The (210) surface of NiZnBi (F-43m) (no spin) was studied in r²SCAN, where its work function φ equals 4.28 eV.